Na$_2$Ga$_4$Th$_4$N$_5$ (space group #164) was studied in r²SCAN+rVV10, where its ρ$_{calc}$ equals 7.24 g/cm³, its energy relative to competing phases equals 212 meV per atom, its crystal binding energy relative to isolated atoms equals 5.26 eV per atom and its density of states at the Fermi energy equals 0.32 per eV per atom.
Ni$_2$CuZn$_2$Si (space group #123) was studied in r2SCAN, where its formation energy per atom equals -0.30 eV per atom.
Within r2SCAN, HfZrN2 (space group P63/mmc) is found to have a net magnetic moment μ of 0.00 Bohr magnetons per atom.
AlGe$_2$Se (space group #164) was studied in G0W0@r²SCAN (with r²SCAN's spin-orbit coupling added), where its smallest direct bandgap in single-shot GW (G₀W₀) with spin–orbit effects equals 1.27 eV and its computed direct QP gap minus fundamental QP gap (G_0W_0, SOC included) equals 0.20 eV.
Within r²SCAN+rVV10, HgSbTeF$_7$ (space group #2) is found to have a formation energy per atom of -2.07 eV per atom.
Within r²SCAN+rVV10, K6Bi2O (space group R-3) is found to have a V/N of 33.9 Å³/atom.
Ce$_4$NiSb$_4$ (space group #215) was studied in r2SCAN, where its bulk elastic modulus equals 57 GPa.
MnW7Se15Br (space group Cm) was studied in r²SCAN+rVV10, where its ρ$_{calc}$ equals 8.63 g/cm³, its energy relative to competing phases equals 106 meV per atom and its crystal binding energy relative to isolated atoms equals 4.89 eV per atom.